Simulation summary

Within r2SCAN, Reuss's bound at 300 K, barium zirconium borate (R-3) is found to have a r2SCAN Reuss-averaged bulk modulus at 300 K of 82 GPa.

Within r2SCAN, Reuss's bound at 300 K, ScZr (Pmmn) is found to have a r2SCAN Reuss-averaged bulk modulus at 300 K of 73 GPa.